{"formula": "AlGa₃N₄(112̄0) slab", "sg": "P3m1, No. 156", "case": "6.4-Å-thick slab", "xc": "PBEsol", "remark": "doubtful: it includes the strain energy of another functional's geometry", "E_surf [J m⁻²]": 2.02}
{"formula": "Pb₅S₄Te(112̄0) slab", "sg": "R3̄m, No. 166", "case": "6.5-Å-thick slab", "xc": "PBE", "E_surf [J m⁻²]": 0.48}